Interstitial Fe in wurtzite GaN (P63mc) (charge +1, 3 unpaired electrons) was studied in hybrid DFT (HSE06), where its Fe–N distance to the 3 nearest N neighbors equals 2.10 Å, its stretching force constant between iron and each of its 3 nearest nitrogen atoms equals 6.5 eV/Å², its Fe–Ga distance to the 3 nearest Ga neighbors equals 2.28 Å, its stretching force constant between iron and each of its 3 nearest gallium atoms equals 9.5 eV/Å², its d(Fe–N) for the 4th–6th nearest N atoms equals 2.49 Å and its Fe–N stretching force constant for the 4th to 6th nearest N atoms equals 1.1 eV/Å².